| compound | symmetry | method | ratio of Se(p) PDOS to total DOS at EF [%] |
|---|---|---|---|
| CoGe₃Se₈ | P3̄m1 | r2SCAN+rVV10 | 89 |